| crystal | symmetry | theory | remark | highest zone-center phonon [cm⁻¹] |
|---|---|---|---|---|
| DyCu2Sn2 | I4/mmm | PET-OMat-S (machine-learned potential) | without LO-TO splitting | 202 |
| BaCa3Au6Cu2 | R3m | MACE-MPA-0 (machine-learned potential) | without LO-TO splitting | 174 |
| CeIrAl4Ga2 | P4/mmm | DFT (r2SCAN) | without LO-TO splitting | 360 |
| YPd5S | P4/mmm | DFT (PBEsol) | without LO-TO splitting | 271 |
| MgTaRu2 | P4/mmm | DFT (PBEsol) | without LO-TO splitting | 330 |
| Al3NiRh | P3m1 | hybrid DFT (HSE06) | without LO-TO splitting | 372 |
| TiTa2Cu | P4mm | PET-OMat-S (machine-learned potential) | without LO-TO splitting | 233 |
| Ti4IrNi3 | R-3m | hybrid DFT (HSE06) | without LO-TO splitting | 280 |
| Fe2CoPtNi2 | P4mm | DFT-LDA | without LO-TO splitting | 291 |
| MgAuP | P63/mmc | DFT (PBEsol) | without LO-TO splitting | 250 |
| TiSHI | R3m | rVV10 | without LO-TO splitting | 908 |
| LaScO | P4/nmm | MACE-MPA-0 (machine-learned potential) | without LO-TO splitting | 359 |